Simulation summary

| Formula | Functional | Remark | per-path rate constant for adatom exchange with a surface atom at 25 °C [s⁻¹] | per-path rate constant for adatom exchange with a surface atom at 100 °C [s⁻¹] | per-path rate constant for adatom exchange with a surface atom at 250 °C [s⁻¹] | per-path rate constant for adatom exchange with a surface atom at 400 °C [s⁻¹] |
|---|---|---|---|---|---|---|
| individual Cu ad-atom on Cu(100) whose topmost layer has one in four atoms replaced by Cr | transition-state theory on r²SCAN+rVV10 with PBEsol's prefactor | not checked against measurements; the added element's arrangement is assumed; the prefactor is assumed, and may be tenfold off | 0.0076 | 7.0 | 17000 | 1.2e+06 |
| a single Mo adatom on Mo(110) with Ni in a quarter of its top layer | transition-state theory on RPBE with r²SCAN+rVV10's prefactor | not checked against measurements; the added element's arrangement is assumed; the prefactor is assumed, and may be tenfold off | 1.1e-07 | 0.00091 | 26 | 7500 |
| individual W ad-atom on W(110) whose topmost layer has one in four atoms replaced by Pd | transition-state theory on r²SCAN+rVV10 | not checked against measurements; the added element's arrangement is assumed; the prefactor is assumed, and may be tenfold off | 4.8e-05 | 0.10 | 660 | 84000 |
| lone Ru adatom on the Zn-alloyed Ta(110) surface, with Zn in 25% of top-layer sites | transition-state theory on RPBE with r²SCAN+rVV10's prefactor | not checked against measurements; the added element's arrangement is assumed; the prefactor is assumed, and may be tenfold off | 0.40 | 160 | 140000 | 6.3e+06 |
| a single W adatom on one layer of pseudomorphic Pt on Ru(0001) | transition-state theory on r²SCAN+rVV10 | not checked against measurements; the added element's arrangement is assumed; the prefactor is assumed, and may be tenfold off | 0.0016 | 2.7 | 14000 | 1.7e+06 |
| a single Co adatom on Co(0001) with Zr in a quarter of its top layer | transition-state theory on r²SCAN+rVV10 with RPBE's prefactor | not checked against measurements; the added element's arrangement is assumed; the prefactor is assumed, and may be tenfold off | 5e-13 | 5.8e-08 | 0.035 | 55 |
| a single Co adatom on Pd(100) | transition-state theory on r²SCAN+rVV10 with PBEsol's prefactor | this method missed its lab check on barriers; the slab's magnetism may be an artefact; the prefactor is assumed, and may be tenfold off | 0.83 | 300 | 240000 | 9.9e+06 |
| single Ni adatom on the Ni(110) surface | transition-state theory on r²SCAN+rVV10 with RPBE's prefactor | this method missed its lab check on barriers; the prefactor is assumed, and may be tenfold off | 31000 | 1.1e+06 | 7e+07 | 6.8e+08 |
| one adsorbed Ru atom on an Au(100) substrate | transition-state theory on PBEsol with r²SCAN+rVV10's prefactor | the same calculation in r2SCAN+rVV10 missed its lab check on barriers; the adatom is metastable, as it's lower once it enters or rearranges the surface; the prefactor is assumed, and may be tenfold off | 1.1e+08 | 9.4e+08 | 1.1e+10 | 4.2e+10 |
| a single Ir adatom on Ir(111) with Ag in a quarter of its top layer | transition-state theory on RPBE with r²SCAN+rVV10's prefactor | not checked against measurements; the added element's arrangement is assumed; the prefactor is assumed, and may be tenfold off | 0.00037 | 0.59 | 2600 | 280000 |
| one adsorbed Mo atom on an Fe(100) substrate | transition-state theory on RPBE | the same calculation in r2SCAN+rVV10 missed its lab check on barriers; the prefactor is assumed, and may be tenfold off | 2400 | 140000 | 1.4e+07 | 1.8e+08 |